## Pca2_1 Hf0.5Zr0.5O2 (001) slab in vacuum (6 cation layers), polarization along c, alternating Hf and Zr planes, 1×2 surface cell, 2 × (OH⁻ on +P, H⁺ on −P), 1 Zn on Hf sites and 1 O vacancy per 53 Å² cell, dopants in the surface cation layer on the −P side
r2SCAN on r2SCAN+rVV10 geometries results
remark: not checked against measurements; includes a lasting rearrangement of the host; sensitive to the arrangement of H
vacuum-level offset of the doped film minus that of the undoped film (positively polarized surface relative to negatively polarized surface): -0.89 eV